Crystal  Space group  Functional  Remark  Result
SrPt4O8  R-3m  PBEsol  -  lowest optical phonon frequency at Γ (imaginary shown as negative) -245.1 1/cm
Ga2AlP2As  Cm  PET-OMAD-S (machine-learned potential)  without LO-TO splitting  ω_max(Γ) 424 1/cm